GGA-PBEsol run on antiperovskite Fe4N, (111)-layered antiferromagnetic order finished: magnetic moment = 0.00 μB per atom; vs observed: Fe4N (γ' perovskite-type, Pm-3m): saturation moment per atom 1.74 μB (powder, 80 K, saturation magnetization)
WC run on WVO4 [Cmmm], uniaxially strained by -1.2% along [100] finished: magnetic moment = 0.32 μB per atom
GGA-PBE run on Ta4MnS8 [P63/mmc], +2.4% biaxial strain in the (0001) plane finished: magnetic moment = 0.33 μB per atom
LAK run on HfVO4 [P-4m2], 3 GPa finished: magnetic moment = 0.17 μB per atom
GGA-PBEsol run on HfTi2TaO8 [Imm2] finished: magnetic moment = 0.08 μB per atom
GGA-PBEsol run on CoPdB [Ima2] finished: magnetic moment = 0.21 μB per atom
DFT-LDA run on cubic CaVO3 [Pm-3m] finished: magnetic moment = 0.00 μB per atom
r2SCAN+rVV10 run on Fe2CoNi [P4/mmm] finished: magnetic moment = 1.97 μB per atom
PBE+U run on Sr2PVO6 [I4/mmm] finished: magnetic moment = 0.00 μB per atom
r²SCAN run on CoCu [P-6m2], uniaxially strained by -1% along [11-20] finished: magnetic moment = 0.91 μB per atom
PBEsol+U run on MnO [I-4m2] finished: magnetic moment = 0.00 μB per atom
GGA-PBE run on MnNiAlSn [F-43m], in the MnNiGaSn lattice finished: magnetic moment = 0.92 μB per atom
GGA-PBE run on Cr3CoS4Br4, nanosheet, uniaxial strain εxx = +1.2%, x ∥ shortest lattice vector finished: magnetic moment = 0.75 μB per atom
GGA-PBE run on CuCo2O4 spinel, +1.6% equibiaxial strain in (001) finished: magnetic moment = 0.14 μB per atom
DFT-LDA run on B20 MnSi [P2_13] finished: magnetic moment = 0.36 μB per atom; vs observed: saturation moment per atom 0.2 μB (below Curie temperature)
DFT-LDA run on MnTi2O4 [I-4m2], in the MnCr2O4 lattice finished: magnetic moment = 0.09 μB per atom
GGA-PBE run on CrTaNbC3 [Amm2], (100)-layered antiferromagnetic order finished: magnetic moment = 0.00 μB per atom
GGA-PBE run on FeNi5O6 [C2/m], +2% biaxial strain in the (001) plane, other dimensions held (remark: not the ground state; doubtful) finished: magnetic moment = 1.17 μB per atom
PBE+U run on Cu3V2FeO6 [C2/m] finished: magnetic moment = 0.00 μB per atom
r2SCAN+rVV10 run on CoTiF6 [Fm-3m] (remark: not the ground state) finished: magnetic moment = 0.38 μB per atom
r²SCAN run on KFe11O17 [R3m] finished: magnetic moment = 0.17 μB per atom
DFT-LDA run on Co3Pd4Ni3 [Cm], -2.4% uniaxial strain along [100] finished: magnetic moment = 0.87 μB per atom
GGA-PBEsol run on CrGeTe3, sheet, on the lattice of CrSiTe3 finished: magnetic moment = 0.60 μB per atom
DFT-LDA run on FeOCl [P2/c], -1% uniaxial strain along [100] finished: magnetic moment = 0.00 μB per atom
r²SCAN run on LaSc2RuO6 [R3], +4.5% shear, axes [0001] and [1-100] finished: magnetic moment = 0.10 μB per atom
AM05 run on FePtNi2 [Pmmm], -1.2% biaxial strain in the (001) plane finished: magnetic moment = 1.06 μB per atom
HSE run on Mg3NiO4 [Pm-3m] finished: magnetic moment = 0.00 μB per atom
GGA-PBE run on MnFePtNi [Pmm2], +3% biaxial strain in the (010) plane, other dimensions held (remark: doubtful) finished: magnetic moment = 0.00 μB per atom
r²SCAN run on Ag2CoF5 [C2/c] finished: magnetic moment = 0.00 μB per atom
BLYP run on PtCo2NiB2 [Cm], in the MnCo2NiB2 lattice finished: magnetic moment = 0.06 μB per atom
GGA-PBEsol run on Cr2MnP3 [P-3m1], in the Cr2MnAs3 lattice (remark: doubtful) finished: magnetic moment = 1.22 μB per atom
GGA-PBE run on Ti2RuIrO8 [Cmm2], uniaxial ε_[010] = -3%, ε⊥ = 0 finished: magnetic moment = 0.04 μB per atom